Computed values

Q: What does r2SCAN+rVV10 give for NaLi₂F₃ [P6̄2m]?
A: The lowest optical vibration at Γ is 41 cm⁻¹ and the highest vibration at Γ, with the longitudinal shift is 742 cm⁻¹.

Q: What does r2SCAN+rVV10 give for Rb₂HgTe₂ [Cmc2₁]?
A: The lowest optical vibration at Γ is 31 cm⁻¹ and the highest vibration at Γ, with the longitudinal shift is 126 cm⁻¹.